Sc5BSe4 [I4/m] by r²SCAN => resistivity times mean free path along worst axis 22.0 ×10⁻¹⁶ Ω m²
orthorhombic SrCo2Al5 [Immm, no. 71] by r²SCAN => resistivity times mean free path along worst axis 31.0 ×10⁻¹⁶ Ω m²
tetragonal NbV2Sn [P4/mmm, no. 123] by r²SCAN => resistivity times mean free path along worst axis 14.9 ×10⁻¹⁶ Ω m²
AgZn2Ga [R3m] by r²SCAN => resistivity times mean free path along worst axis 10.3 ×10⁻¹⁶ Ω m²
La2AlGe3 [Pmm2] by r²SCAN => resistivity times mean free path along worst axis 27.1 ×10⁻¹⁶ Ω m²
hexagonal ScVB4 [P6/mmm, no. 191] by r²SCAN => resistivity times mean free path along worst axis 32.6 ×10⁻¹⁶ Ω m²
rhombohedral Gd2Ni7 [R-3m, no. 166] by r²SCAN => resistivity times mean free path along worst axis 22.7 ×10⁻¹⁶ Ω m², spin polarisation of current -19 %
tetragonal YPdGa2Al [I-4m2, no. 119] by r²SCAN => resistivity times mean free path along worst axis 15.9 ×10⁻¹⁶ Ω m²
tetragonal HfPt12Sn3 [P4/mmm, no. 123] by r²SCAN => resistivity times mean free path along worst axis 51.9 ×10⁻¹⁶ Ω m²
orthorhombic La4SiN2 [Cmcm, no. 63] by r²SCAN => resistivity times mean free path along worst axis 52.0 ×10⁻¹⁶ Ω m²
orthorhombic CuNi3Sn2S8 [Imm2, no. 44] by r²SCAN => resistivity times mean free path along worst axis 68.0 ×10⁻¹⁶ Ω m², spin polarisation of current 100 %
tetragonal SmAuSb2 [P4/nmm, no. 129] by r2SCAN+rVV10 => resistivity times mean free path along worst axis 45.0 ×10⁻¹⁶ Ω m²
trigonal CaPaNi2P2 [P-3m1, no. 164] by r²SCAN => resistivity times mean free path along worst axis 86.4 ×10⁻¹⁶ Ω m²
rhombohedral Zr2PdAl3 [R-3m, no. 166] by r²SCAN => resistivity times mean free path along worst axis 16.3 ×10⁻¹⁶ Ω m², spin polarisation of current -10 %
monoclinic YAu4Ga [P2/m, no. 10] by r²SCAN => resistivity times mean free path along worst axis 17.7 ×10⁻¹⁶ Ω m²
tetragonal Au5SnSi [P4/mmm, no. 123] by r²SCAN => resistivity times mean free path along worst axis 16.4 ×10⁻¹⁶ Ω m²
orthorhombic HfGa [Pbcm, no. 57] by r²SCAN => resistivity times mean free path along worst axis 85.3 ×10⁻¹⁶ Ω m²
monoclinic MgV2Pd8 [C2/m, no. 12] by r²SCAN => resistivity times mean free path along worst axis 23.9 ×10⁻¹⁶ Ω m²
orthorhombic Ba2Pd2Sn [Fdd2, no. 43] by r²SCAN => resistivity times mean free path along worst axis 474 ×10⁻¹⁶ Ω m²
monoclinic Sr2Pt2Sn3 [C2/m, no. 12] by r²SCAN => resistivity times mean free path along worst axis 27.8 ×10⁻¹⁶ Ω m²
tetragonal Sr2Pd3Sn4Bi [P-4m2, no. 115] by r²SCAN => resistivity times mean free path along worst axis 46.8 ×10⁻¹⁶ Ω m²
tetragonal Y5Ga2Al [I4/mcm, no. 140] by r²SCAN => resistivity times mean free path along worst axis 53.1 ×10⁻¹⁶ Ω m², spin polarisation of current -15 %
tetragonal SrAg6Si2 [P4/mmm, no. 123] by r²SCAN => resistivity times mean free path along worst axis 17.0 ×10⁻¹⁶ Ω m²
Mg3PdAu2 [P4/mmm] by r²SCAN => resistivity times mean free path along worst axis 11.3 ×10⁻¹⁶ Ω m²
CoIrSn4 [P4/mmm] by r²SCAN => resistivity times mean free path along worst axis 18.6 ×10⁻¹⁶ Ω m²
orthorhombic SrCaAu2 [Amm2, no. 38] by r²SCAN => resistivity times mean free path along worst axis 19.6 ×10⁻¹⁶ Ω m²
tetragonal Ti2MnPt9 [P4/mmm, no. 123] by r²SCAN => resistivity times mean free path along worst axis 19.4 ×10⁻¹⁶ Ω m²
SrPdSn2 [Cmcm] by r²SCAN => resistivity times mean free path along worst axis 28.0 ×10⁻¹⁶ Ω m²
orthorhombic Sr2AuTe [Cmcm, no. 63] by r2SCAN+rVV10 => resistivity times mean free path along worst axis 270 ×10⁻¹⁶ Ω m²
LaIrSiN [P4/nmm] by r²SCAN => resistivity times mean free path along worst axis 20.4 ×10⁻¹⁶ Ω m²
Hf6InN [R-3] by r²SCAN => resistivity times mean free path along worst axis 22.1 ×10⁻¹⁶ Ω m²
orthorhombic Y2AgGe [Amm2, no. 38] by r²SCAN => resistivity times mean free path along worst axis 48.4 ×10⁻¹⁶ Ω m²